First-principles data

Compound & Symmetry & System & Theory & Remark & Result \\
\hline
gas-phase electron-impact dissociative ionization e + NbOF → NbF⁺ + O + 2e & - & - & CCSD(T)//ωB97X-D3(BJ) & not checked against measurements; some of this molecule's thresholds have a large triples correction & 0 K thermochemical threshold energy 15.01 eV \\
a-InGaZnO$_4$ model prepared by cooling at 270 K/ps & - & 24 Zn atoms, sample 4, generated by quenching, no defect introduced & DFT (r2SCAN) & such values missed their lab check; a learned potential made the glass & overall mean magnitude of the ⁶⁷Zn NMR quadrupolar coupling C_Q 24.8 MHz; mean absolute ⁶⁷Zn quadrupolar coupling constant C_Q over the 17 sites coordinated by 4 O atoms 24.4 MHz; mean absolute ⁶⁷Zn quadrupolar coupling constant C_Q over the 5 sites coordinated by 5 O atoms 23.5 MHz \\
non-crystalline TiO$_2$ with 4.1 surface OH groups per square nanometer & - & MoO2Cl2 adsorbed on a full inhibitor layer of acetylacetone (enol) (bound by Hacac + OH* → C5H7O2* + H2O; 2.0 per nm²), less one molecule per cell,, A = 1.46 nm² per cell & rev-vdW-DF2//r2SCAN+rVV10 & not checked against measurements; a better pose may have been missed; one patch of a glass that a learned potential made & E$_{ads}$ of the molecule (negative = bound) -0.89 eV \\
gas-phase reaction BH2F → BH2 + F & - & - & a collision-limit estimate on ωB97M-V//PBE0-D3(BJ) & not checked against measurements & upper limit of log10 k∞ (k∞ in s⁻¹) at 200 °C -61.5; upper limit of log10 k∞ (k∞ in s⁻¹) at 300 °C -47.8; upper limit of log10 k∞ (k∞ in s⁻¹) at 400 °C -38.1 \\
gas-phase negative ion formation via e⁻ + SiF$_3$Br → SiF$_3$⁻ + Br & - & - & ωB97M-V//ωB97X-D3(BJ) & not checked against measurements & 0 K thermochemical threshold energy 1.70 eV \\
Si(100)(2×1)-H, one H atop each dimer atom & - & etch step (*Si)SiCl3 + HCl(g) → *SiH + SiCl4(g) (HCl breaking the last Si-Si back bond; once the site has reacted with 2 HCl), surface area of 1.18 nm² per cell & RPBE//r2SCAN+rVV10 & not checked against measurements; other bonds change too & ΔE$_r$ from isolated reactants to desorbed products -1.73 eV; energy of reaction from the isolated reactants to the adsorbed products, without desorption 0.18 eV \\
the reaction SiCl4* → SiCl3* + Cl* on Si-terminated MnP-type RhSi(011) (axes b < a < c) & - & - & harmonic transition-state theory on rev-vdW-DF2 & this method missed its lab check on barriers & log₁₀ of the forward rate constant k$_f$ (s⁻¹) at 200 °C 3.3; log₁₀ of the forward rate constant k$_f$ (s⁻¹) at 300 °C 4.9; log₁₀ of the forward rate constant k$_f$ (s⁻¹) at 400 °C 6.0; log10 of the backward rate constant in site⁻¹ s⁻¹ at 300 °C and unit coverages -7.1; log10 of the reactive sticking probability at 300 °C -7.4 \\
gas-phase reaction Hf(N(CH3)2)4 + SiH(NH2)3 → HfH(N(CH3)2)3 + Si(NH2)3(N(CH3)2) & - & second reactant: a molecular model of a hydride on nitride; surface modeled: silicon nitride & collision-limit rate theory on PBE0-D3(BJ)//ωB97X-D3(BJ) & not checked against measurements; no saddle was found, and the real rate may be far lower & upper-bound log₁₀[k$_∞$(100 °C)/(cm³ molec⁻¹ s⁻¹)] -13.9; upper-bound log₁₀[k$_∞$(200 °C)/(cm³ molec⁻¹ s⁻¹)] -13.0; upper-bound log₁₀[k$_∞$(300 °C)/(cm³ molec⁻¹ s⁻¹)] -12.4; upper-bound log₁₀[k$_∞$(400 °C)/(cm³ molec⁻¹ s⁻¹)] -12.0 \\
Si–N bond-breaking reaction of Si(NH$_2$)$_2$F-NHSiH$_3$ (a cluster representing silicon nitride) with HF and HCl in water & - & 1 M pre-complexed etchant, +3 explicit H2O, associative route & B3LYP-D4/C-PCM & this method missed its lab check; probably overstates the barrier, as another protonated group would leave first; ωB97M-V's Si-N barriers are far below those from measured etch rates & Gibbs free energy rise ΔG (25 °C, between the two barrier-defining points of ωB97M-V) 31.3 kJ/mol \\
phosphosilicate glass with one P to eight Si (modelled as Si32P4O74) & - & reaction P=O + HF → P(F)-OH of one molecule with one P=O bond, lowest found in a search over such bonds & r2SCAN on r2SCAN+rVV10 geometries & barely checked against measurements; the glass is a bond-switching model; probably about 0.2 eV too low, to judge by coupled cluster on molecules & E$_{TS}$ (vs. free gas + empty glass) 0.12 eV \\
Ni & No. 225 & oxygen at an interstitial site, ferromagnetic state, most favorable site, O–Ni coordination number 6, O from gaseous O$_2$ & RPBE & this method missed its lab check on heats of solution & heat of solution without zero-point correction 0.86 eV; ZPE-corrected solution energy 0.89 eV \\
amorphous In-Ga-Zn oxide (In:Ga:Zn = 1:3:2) & - & O atom (bonded to 2 In and 1 Ga; 2.92 Å from the defect) at interstitial H (charge -1; as H on metal; nearest metals In at 1.7 Å, Zn at 1.9 Å, Ga at 2.3 Å, Ga at 2.9 Å and In at 3.3 Å) & LAK on r2SCAN geometries & such values missed their lab check; a learned potential made the glass; usually not the lowest form at this charge & ¹⁷O quadrupole coupling C_Q (eQV_zz/h) 2.84 MHz \\
amorphous In-Ga oxide (In:Ga = 1:5) & - & Ga atom (neighbours O at 1.84, 1.89, 1.91 and 1.93 Å; nearest metal Ga at 3.13 Å; 4.45 Å from the defect) at an O vacancy (charge +1; the missing O was bonded to 2 In and 2 Ga; nearest metals Ga at 2.1 Å, In at 2.2 Å, In at 2.2 Å, Ga at 2.6 Å and Ga at 3.1 Å) & LAK on r2SCAN geometries & a learned potential made the glass; this form is never the stable one in HSE06 & local s spin magnetization inside the PAW sphere 0.006 electrons; p-electron spin moment of the atom within its PAW sphere 0.005 electrons; d component of the site-projected spin magnetisation (PAW sphere) 0.001 electrons \\
slab model of the orthorhombic Pca21 Hf$_{0.5}$Zr$_{0.5}$O$_2$ (100) surface (free-standing, 6 cation layers) & - & polar c axis, alternating Hf/Zr planes, 2 × (O → NH) per 26 Å² surface cell on each side & HSE06 on r2SCAN+rVV10 geometries & not checked against measurements; sensitive to the arrangement of H; the k-mesh can miss a band edge & ionization energy at the positive polar face 5.79 eV; ionization energy (IE) at the face with negative polarization charge 5.97 eV; electron affinity (positive polarization face) 1.71 eV; electron affinity E$_{vac}$ − E$_C$ on the side with negative bound polarization charge 1.89 eV; theoretical band gap E$_g$ (counting any surface states) 4.08 eV \\
bare MgO(100) & - & ligand transfer O* + NbF5 → O-NbF4* + F*, which hands F to a top Mg atom (originally bonded to 5 O), 1.41 nm² cell & r2SCAN+rVV10 & the saddle may be that of another motion & interatomic F-Mg distance in the activated complex (bond made by the reaction) 1.86 Å; interatomic Nb-O distance in the activated complex (bond made by the reaction) 1.95 Å; interatomic Nb-F distance in the activated complex (bond cleaved by the reaction) 4.08 Å; minimum possible magnitude of the TS imaginary frequency 113 cm-1 \\
wurtzite-structure GaN with 12.5% of its cation sites occupied by B & - & unstressed, disorder represented by a single Ga$_{42}$B$_6$N$_{48}$ quasirandom cell & DFT (PBEsol) & not checked against measurements & open-circuit longitudinal sound velocity along the c axis 8.20 km/s \\